Compound & Space group & System & Functional & Theoretical band-gap energy [eV] \\
\hline
Na2ScSbS4 & #10 & - & WC & 1.33 \\
LiCaSb (001) surface & #62 & 16.4 Å thick film & HSE06 & 1.20 \\
Cs2NiCl5 & I4mm & (100) surface, 7.2 Å film & PBEsol+DMFT & 0.59 \\
In2PAs & Pmn21 & (100) surface, 10.6 Å film & rev-vdW-DF2 & 0.75 \\
Cd5S2Se2Te (010) surface & #8 & 4.3 Å thick film & HISS & 3.23 \\
VCoAs & Pnma & (001) surface, 10.3 Å film & PBEsol+DMFT & 0.00 \\
Au3In3Sb & R-3 & - & HSEsol & 0.00 \\
double perovskite Ca2AlNbO6 & - & - & HISS & 5.96 \\
BaPb4Te4S & Immm & - & TPSSh & 1.41 \\
TiNb2Ru3 (11-20) surface & #164 & 8.8 Å thick film & HSE06 & 0.00 \\
SrNiSe2 & Cmcm & - & HSE06 & 1.11 \\
SrRhGa3 (100) surface & #107 & 8.7 Å thick film & HSEsol & 0.00 \\
MgAg2SiTe4 & I-42m & - & r2SCAN+D4 & 0.96 \\
Ag2HfS2Te & #12 & - & HSE06 & 1.69 \\
PoHgSe2 & #12 & free-standing 2D crystal, 3-layer & LDA & 0.50 \\
InBr2 & Pnna & - & PBEsol & 1.88 \\
CaGeSeO6 (11-20) surface & #149 & 9.8 Å thick film & HSE06 & 4.17 \\
FrLuS2 & R-3m & (11-20) surface, 7.9 Å film & HSE06 & 3.08 \\
ScHCl & #166 & - & HSE06+D3(BJ) & 0.00 \\
AgPtAu2Al4 & #4 & - & HSE06 & 0.00 \\
CaLa5 & #123 & - & OFR2 & 0.00 \\
Sr2RhGa & R3m & (11-20) surface, 8.6 Å film & HSE06 & 0.00 \\
PtAgO2 & C2/m & (010) surface, 7.7 Å film & HSE06 & 0.00 \\
Ti6C2O & #136 & - & HSE06 & 0.00 \\